Simulation summary

crystal & system & functional & remark & result \\
\hline
monoclinic gallium oxide & (F_{O}–Li_{Ga}) defect complex, charge 0, spin 1/2, on the Ga site with 4 O at a mean 1.84 Å and the O site with 3 Ga at a mean 1.91 Å, about C1 symmetry, nucleus: Ga with 6 O at 1.92 to 2.08 Å, 2.02 Å from the atom with the most spin & r2SCAN on HSE06 geometries & - & ⁶⁹Ga quadrupole coupling constant -8.75 MHz; Voronoi atomic spin population ρ -0.007 electrons \\
Ir(PF3)4 on P-precovered Ir(111) (5.0 P/nm²) & 1.61 nm² cell & rev-vdW-DF2 & - & shortest Ir–P bond length between adsorbate and surface 2.50 Å; largest Ir-P bond length inside the adsorbate 2.25 Å; largest F-P bond length inside the adsorbate 1.58 Å \\
low quartz (silica) & (S_{O}–S_{O}) defect complex, charge +1, spin 1/2, about C2 symmetry, nucleus: O with 2 Si at 1.60 to 1.62 Å, 2.89 Å from the atom with the most spin, mean of 2 alike & HSE06 hybrid DFT & - & ¹⁷O hyperfine coupling (Axx + Ayy + Azz)/3 -9.64 MHz; axial component of the ¹⁷O hyperfine tensor, (A∥ − A_iso)/2 -3.60 MHz; quadrupolar coupling constant χ of oxygen-17 -5.15 MHz; asymmetry of the EFG tensor 0.17; Voronoi atomic spin population ρ 0.022 electrons; local s-channel spin population (PAW-sphere projection) 0.001 electrons \\
substitutional aluminum (Al_In) with additional fluorine near the a-HfO2/a-In2O3 heterointerface & 6.7 Å into the amorphous In2O3 from interface 1 & r2SCAN meta-GGA & one site in one model; includes a wider rearrangement of the stack; not checked against measurements & DFT reaction energy of passivation against F2 molecules, EF at mid-gap in amorphous In2O3 (negative values exothermic) -2.49 eV; ΔE of the reaction defect + HF → passivated defect + 1/2 H2 at EF = midgap of amorphous In2O3 (ΔE < 0 exothermic) 0.33 eV \\